First-principles data

[rev-vdW-DF2] surface HI dissociation, HI* → H* + I*, on Mo–Si-terminated tetragonal MoSi2(110): I-H distance in the transition state (breaking bond) = 1.74 Å, magnitude of the transition state's imaginary frequency (rigid slab) = 182 cm-1, net Bader charge on the adsorbate in the transition state = -0.08 e, zero-point correction to the forward barrier = -0.06 eV